Compound	Space group	System	Functional	Calculated band gap [eV]	experimental value
hexagonal ThMn2	P63/mmc	spins ferromagnetic	DFT-PBEsol	0.0	-
tetragonal CoNiSi4	P4/nmm	+3.6% shear strain between [001] and [100]	DFT-PBE	0.0	-
wurtzite GaN	-	-	HSEsol	2.9	band gap 3.44 eV (direct)
orthorhombic Li2YTe2F	Cmmm	-	DFT-PBE	0.5	-